{"formula": "K2Ca2BiAs", "sg": "#99", "case": "-0.75% equibiaxial strain in (001)", "xc": "DD-r2SCANH", "calculated band gap Eg [eV]": 2.20}
{"formula": "wurtzite SiGe", "sg": "#186", "case": "-2.4% equibiaxial strain in (0001)", "xc": "PBEsol on HSE06 bands with spin–orbit coupling", "μe at 300 K (⊥ strained plane) [cm²/Vs]": 636.0}
{"formula": "PtPd", "sg": "#141", "xc": "r²SCAN", "cell length a [Å]": 3.939, "lattice parameter c [Å]": 7.765, "mass per unit volume [g cm⁻³]": 16.62, "nearest-neighbor distance averaged over all atoms [Å]": 2.765}
{"formula": "B2 iron monosilicide", "case": "-2% equibiaxial strain in (111)", "xc": "PET-MAD-S 1.6 (machine-learned potential)", "minimum optical phonon frequency ω_min at the Γ point (imaginary modes negative) [cm-1]": 327.6}
{"formula": "Pd2Cu2InSn", "sg": "#107", "case": "-0.8% equibiaxial strain in (110)", "xc": "PET-OMAD-S (machine-learned potential)", "remark": "without LO-TO splitting", "highest-frequency Γ mode without LO–TO splitting [cm-1]": 216}
{"formula": "NbNi2Si2", "sg": "#139", "xc": "OFR2", "density of states within about 0.2 eV of the Fermi energy [states/eV per atom]": 0.589}
{"formula": "NbHgI4", "sg": "#12", "xc": "LDA", "remark": "doubtful: it relaxed to a cell whose proportions differ from the given one's by over 8%", "minimum optical phonon frequency ω_min at the Γ point (imaginary modes negative) [cm-1]": 40.85}
{"formula": "Hf3C", "sg": "#71", "case": "in the unit cell of Ti3C", "xc": "HSE", "density of states within about 0.2 eV of the Fermi energy [states/eV per atom]": 0.616, "mean carrier speed at the Fermi energy [10⁵ m/s]": 3.799}
{"formula": "SrNiBr6", "sg": "#166", "xc": "PBEsol+DMFT", "maximum long-time d-shell magnetic moment in the paramagnetic phase [μ_B]": 0.035, "maximum short-time (τ = 0) d-shell moment [μ_B]": 1.062}
{"formula": "Sr2ZnO3", "sg": "Pnma", "xc": "rigid-ion Morse (force field)", "V/N [Å3/atom]": 14.7}
{"formula": "Cs2CaMgBi2", "sg": "P-4m2", "xc": "GGA-PBEsol", "calculated minimum direct band gap [eV]": 0.808}
{"formula": "NaLiTa2S4", "sg": "#164", "xc": "mBEEF", "hole effective mass mh* harmonically averaged over directions [mₑ]": 0.590}
{"formula": "VIrGa", "sg": "#107", "xc": "r²SCAN", "V/N [Å3/atom]": 13.8}
{"formula": "antiperovskite Sc3InN", "sg": "#221", "xc": "r2SCAN+D3(BJ)", "density of states within about 0.2 eV of the Fermi energy [states/eV per atom]": 0.465}
{"formula": "VWPt2", "sg": "Cmmm", "xc": "HSE", "minimum optical phonon frequency ω_min at the Γ point (imaginary modes negative) [cm-1]": 70.48}
{"formula": "Ta8AlGaGe2", "sg": "P422", "case": "+1.2% biaxial strain in the (001) plane", "xc": "GGA-PBEsol", "minimum optical phonon frequency ω_min at the Γ point (imaginary modes negative) [cm-1]": 89.77}